DFT results

ZnTa2Ti2 (space group No. 69) by r2SCAN -> Ti 3d electron count per atom (filled states) 3.0, Ti 3d-band center vs. E_F (occupied states) -1.27 eV, Ta 5d electron count per atom (filled states) 4.1, Ta 5d-band center vs. E_F (occupied states) -1.73 eV, Zn 3d electron count per atom (filled states) 9.9, Zn 3d-band center vs. E_F (occupied states) -7.22 eV
ordered In0.75Al0.25As (space group No. 215) by r2SCAN+rVV10 -> As 4p electron count per atom (filled states) 3.8, centroid of the occupied As 4p PDOS (E_VBM = 0) -2.53 eV